Simulation summary

At the r2SCAN+rVV10 level, Rb3CeAc2S6 (C2/m) shows a m_e* (DOS) of 7.6 m₀, a 300 K effective density of conduction-band states N_C of 5.3e+20 cm^-3, a spacing of the two lowest conduction bands in the spin channel of the CBM of 0.00 eV, an E_CBM(opposite spin) − E_CBM of 0.05 eV, an effective hole mass for density of states calculations of 19 m₀ and an effective valence band density of states (300 K) of 2e+21 cm^-3.

According to r2SCAN+U, Na2Fe3F8 (C2/m) has a m_e* (DOS) of 0.36 m₀, a 300 K effective density of conduction-band states N_C of 5.3e+18 cm^-3, a spacing of the two lowest conduction bands in the spin channel of the CBM of 4.72 eV, an E_CBM(opposite spin) − E_CBM of 0.35 eV, an effective hole mass for density of states calculations of 22 m₀ and an effective valence band density of states (300 K) of 2.6e+21 cm^-3.

At the r²SCAN level, BeSiAsP (I2_12_12_1) shows a m_e* (DOS) of 0.39 m₀, a 300 K effective density of conduction-band states N_C of 6.1e+18 cm^-3, an energy separation to the next conduction band of 0.32 eV, a hole effective mass of 0.39 m₀, an effective hole mass for density of states calculations of 1.2 m₀ and an effective valence band density of states (300 K) of 3.2e+19 cm^-3.

At the r2SCAN+rVV10 level, Y5CoTe4 (I4/m) shows a m_e* (DOS) of 2.2 m₀, a 300 K effective density of conduction-band states N_C of 8.3e+19 cm^-3, a spacing of the two lowest conduction bands in the spin channel of the CBM of 0.13 eV, a hole effective mass of 2.4 m₀, an effective hole mass for density of states calculations of 4.6 m₀ and an effective valence band density of states (300 K) of 2.5e+20 cm^-3.

At the r2SCAN+U level, Fe9Ti3O16 (P-1) shows a m_e* (DOS) of 8.2 m₀, a 300 K effective density of conduction-band states N_C of 5.9e+20 cm^-3, a spacing of the two lowest conduction bands in the spin channel of the CBM of 0.09 eV, an E_CBM(opposite spin) − E_CBM of 0.54 eV, a hole effective mass of 18 m₀ and an effective hole mass for density of states calculations of 8.6 m₀.

At the r²SCAN level, TlSbF4 (P21/c) shows a m_e* (DOS) of 2.4 m₀, a 300 K effective density of conduction-band states N_C of 9.6e+19 cm^-3, an energy separation to the next conduction band of 0.00 eV, a hole effective mass of 2.9 m₀, an effective hole mass for density of states calculations of 2.9 m₀ and an effective valence band density of states (300 K) of 1.3e+20 cm^-3.

According to r²SCAN, Rb2ZnPt2O6 (C2/m) has a m_e* (DOS) of 3.4 m₀, a 300 K effective density of conduction-band states N_C of 1.6e+20 cm^-3, an energy separation to the next conduction band of 0.40 eV, a hole effective mass of 6.1 m₀, an effective hole mass for density of states calculations of 14 m₀ and an effective valence band density of states (300 K) of 1.3e+21 cm^-3.

According to r2SCAN+rVV10, Cs3La2YSe6 (C2/m) has a m_e* (DOS) of 1.3 m₀, a 300 K effective density of conduction-band states N_C of 3.7e+19 cm^-3, an energy separation to the next conduction band of 0.31 eV, a hole effective mass of 1.0 m₀, an effective hole mass for density of states calculations of 1.9 m₀ and an effective valence band density of states (300 K) of 6.8e+19 cm^-3.

At the r2SCAN+rVV10 level, C20H22O4 (C2) shows a m_e* (DOS) of 9.8 m₀, a 300 K effective density of conduction-band states N_C of 7.7e+20 cm^-3, an energy separation to the next conduction band of 0.28 eV, a hole effective mass of 6.3 m₀, an effective hole mass for density of states calculations of 9.0 m₀ and an effective valence band density of states (300 K) of 6.7e+20 cm^-3.

At the r2SCAN+U+rVV10 level, CsYFe2Cl8 (P-1) shows a m_e* (DOS) of 24 m₀, a 300 K effective density of conduction-band states N_C of 2.9e+21 cm^-3, a spacing of the two lowest conduction bands in the spin channel of the CBM of 0.19 eV, a hole effective mass of 21 m₀, an effective hole mass for density of states calculations of 12 m₀ and an effective valence band density of states (300 K) of 1.1e+21 cm^-3.

According to r²SCAN, SrGeO3 (C2/c) has a m_e* (DOS) of 0.43 m₀, a 300 K effective density of conduction-band states N_C of 7e+18 cm^-3, an energy separation to the next conduction band of 1.49 eV, a hole effective mass of 4.1 m₀, an effective hole mass for density of states calculations of 4.6 m₀ and an effective valence band density of states (300 K) of 2.5e+20 cm^-3.

At the r2SCAN+rVV10 level, K2CeNpTe4 (P2/m) shows a m_e* (DOS) of 14 m₀, a 300 K effective density of conduction-band states N_C of 1.3e+21 cm^-3, a spacing of the two lowest conduction bands in the spin channel of the CBM of 0.00 eV, an effective hole mass for density of states calculations of 25 m₀, an effective valence band density of states (300 K) of 3e+21 cm^-3 and a ΔE to next VB (same spin) of 0.25 eV.

At the r²SCAN level, Na2PdRh2Se6 (C2/m) shows a m_e* (DOS) of 1.2 m₀, a 300 K effective density of conduction-band states N_C of 3.4e+19 cm^-3, an energy separation to the next conduction band of 0.31 eV, a hole effective mass of 1.3 m₀, an effective hole mass for density of states calculations of 1.9 m₀ and an effective valence band density of states (300 K) of 6.4e+19 cm^-3.

At the r2SCAN+rVV10 level, LiTlSrBr4 (P2_1/m) shows a m_e* (DOS) of 1.9 m₀, a 300 K effective density of conduction-band states N_C of 6.4e+19 cm^-3, an energy separation to the next conduction band of 0.00 eV, a hole effective mass of 1.9 m₀, an effective hole mass for density of states calculations of 4.0 m₀ and an effective valence band density of states (300 K) of 2e+20 cm^-3.

At the r²SCAN level, GePN3 (P2_1) shows a m_e* (DOS) of 0.58 m₀, a 300 K effective density of conduction-band states N_C of 1.1e+19 cm^-3, an energy separation to the next conduction band of 0.62 eV, a hole effective mass of 2.5 m₀, an effective hole mass for density of states calculations of 5.6 m₀ and an effective valence band density of states (300 K) of 3.3e+20 cm^-3.

According to r²SCAN, NdCuW2O8 (P-1) has a m_e* (DOS) of 2.8 m₀, a 300 K effective density of conduction-band states N_C of 1.2e+20 cm^-3, an energy separation to the next conduction band of 0.53 eV, a hole effective mass of 4.3 m₀, an effective hole mass for density of states calculations of 4.1 m₀ and an effective valence band density of states (300 K) of 2.1e+20 cm^-3.

According to r²SCAN, LiMgPS4 (I-4) has a m_e* (DOS) of 0.93 m₀, a 300 K effective density of conduction-band states N_C of 2.3e+19 cm^-3, an energy separation to the next conduction band of 1.26 eV, a hole effective mass of 1.9 m₀, an effective hole mass for density of states calculations of 3.1 m₀ and an effective valence band density of states (300 K) of 1.4e+20 cm^-3.

At the r²SCAN level, Sr2AcTaN4 (Pmn21) shows a m_e* (DOS) of 0.49 m₀, a 300 K effective density of conduction-band states N_C of 8.5e+18 cm^-3, an energy separation to the next conduction band of 0.52 eV, a hole effective mass of 2.1 m₀, an effective hole mass for density of states calculations of 3.1 m₀ and an effective valence band density of states (300 K) of 1.4e+20 cm^-3.

According to r²SCAN, NaCuPd2F8 (P-1) has a m_e* (DOS) of 14 m₀, a 300 K effective density of conduction-band states N_C of 1.3e+21 cm^-3, a spacing of the two lowest conduction bands in the spin channel of the CBM of 0.18 eV, a hole effective mass of 20 m₀, an effective hole mass for density of states calculations of 13 m₀ and an effective valence band density of states (300 K) of 1.1e+21 cm^-3.

At the r2SCAN+rVV10 level, RbCeCdSe3 (Cmcm) shows a m_e* (DOS) of 20 m₀, a 300 K effective density of conduction-band states N_C of 2.2e+21 cm^-3, a spacing of the two lowest conduction bands in the spin channel of the CBM of 0.02 eV, an effective hole mass for density of states calculations of 21 m₀, an effective valence band density of states (300 K) of 2.4e+21 cm^-3 and a ΔE to next VB (same spin) of 1.37 eV.

At the r2SCAN+rVV10 level, Fr2NpO3 (Cmc2_1) shows a m_e* (DOS) of 12 m₀, a 300 K effective density of conduction-band states N_C of 1e+21 cm^-3, a spacing of the two lowest conduction bands in the spin channel of the CBM of 0.00 eV, a hole effective mass of 6.4 m₀, an effective hole mass for density of states calculations of 9.2 m₀ and an effective valence band density of states (300 K) of 7e+20 cm^-3.

According to r²SCAN, BaAgCd2F8 (P-1) has a m_e* (DOS) of 13 m₀, a 300 K effective density of conduction-band states N_C of 1.2e+21 cm^-3, a spacing of the two lowest conduction bands in the spin channel of the CBM of 1.99 eV, a hole effective mass of 47 m₀, an effective hole mass for density of states calculations of 18 m₀ and an effective valence band density of states (300 K) of 2e+21 cm^-3.

At the r2SCAN+U level, Cs2UMo3O12 (P2/c) shows a m_e* (DOS) of 1.3 m₀, a 300 K effective density of conduction-band states N_C of 3.7e+19 cm^-3, a spacing of the two lowest conduction bands in the spin channel of the CBM of 0.00 eV, an E_CBM(opposite spin) − E_CBM of 0.10 eV, a hole effective mass of 1.4 m₀ and an effective hole mass for density of states calculations of 1.9 m₀.

At the r²SCAN level, KLiHg2F8 (P-1) shows a m_e* (DOS) of 23 m₀, a 300 K effective density of conduction-band states N_C of 2.8e+21 cm^-3, a spacing of the two lowest conduction bands in the spin channel of the CBM of 0.00 eV, a hole effective mass of 37 m₀, an effective hole mass for density of states calculations of 29 m₀ and an effective valence band density of states (300 K) of 3.9e+21 cm^-3.

According to r2SCAN+U+rVV10, CsMnBr3 (P63/mmc) has a m_e* (DOS) of 2.7 m₀, a 300 K effective density of conduction-band states N_C of 1.1e+20 cm^-3, a spacing of the two lowest conduction bands in the spin channel of the CBM of 0.00 eV, a hole effective mass of 3.4 m₀, an effective hole mass for density of states calculations of 6.5 m₀ and an effective valence band density of states (300 K) of 4.1e+20 cm^-3.

At the r2SCAN+rVV10 level, Eu2IBr3 (P6_3mc) shows a m_e* (DOS) of 1.2 m₀, a 300 K effective density of conduction-band states N_C of 3.2e+19 cm^-3, a spacing of the two lowest conduction bands in the spin channel of the CBM of 0.00 eV, an E_CBM(opposite spin) − E_CBM of 0.57 eV, a hole effective mass of 26 m₀ and an effective hole mass for density of states calculations of 20 m₀.

According to r2SCAN+rVV10, InAl2Cl8 (C2/m) has a m_e* (DOS) of 7.8 m₀, a 300 K effective density of conduction-band states N_C of 5.5e+20 cm^-3, a spacing of the two lowest conduction bands in the spin channel of the CBM of 2.87 eV, a hole effective mass of 13 m₀, an effective hole mass for density of states calculations of 14 m₀ and an effective valence band density of states (300 K) of 1.3e+21 cm^-3.

According to r2SCAN+rVV10, LiRaP (Pnma) has a m_e* (DOS) of 0.77 m₀, a 300 K effective density of conduction-band states N_C of 1.7e+19 cm^-3, an energy separation to the next conduction band of 0.00 eV, a hole effective mass of 0.82 m₀, an effective hole mass for density of states calculations of 2.4 m₀ and an effective valence band density of states (300 K) of 9.3e+19 cm^-3.

According to r2SCAN+rVV10, TlAuH2Cl8 (P-1) has a m_e* (DOS) of 6.9 m₀, a 300 K effective density of conduction-band states N_C of 4.6e+20 cm^-3, an energy separation to the next conduction band of 0.74 eV, a hole effective mass of 3.9 m₀, an effective hole mass for density of states calculations of 4.1 m₀ and an effective valence band density of states (300 K) of 2.1e+20 cm^-3.

According to r2SCAN+rVV10, C13H12O3 (P2_1) has a m_e* (DOS) of 8.7 m₀, a 300 K effective density of conduction-band states N_C of 6.4e+20 cm^-3, an energy separation to the next conduction band of 0.00 eV, a hole effective mass of 3.3 m₀, an effective hole mass for density of states calculations of 5.6 m₀ and an effective valence band density of states (300 K) of 3.3e+20 cm^-3.

At the r2SCAN+U level, CsCeCrO4 (Imma) shows a m_e* (DOS) of 19 m₀, a 300 K effective density of conduction-band states N_C of 2.1e+21 cm^-3, a spacing of the two lowest conduction bands in the spin channel of the CBM of 0.00 eV, an E_CBM(opposite spin) − E_CBM of 0.17 eV, a hole effective mass of 3.4 m₀ and an effective hole mass for density of states calculations of 3.5 m₀.

According to r²SCAN, CsKPuF6 (P-31c) has a m_e* (DOS) of 25 m₀, a 300 K effective density of conduction-band states N_C of 3e+21 cm^-3, a spacing of the two lowest conduction bands in the spin channel of the CBM of 0.00 eV, an E_CBM(opposite spin) − E_CBM of 0.96 eV, an effective hole mass for density of states calculations of 24 m₀ and an effective valence band density of states (300 K) of 2.9e+21 cm^-3.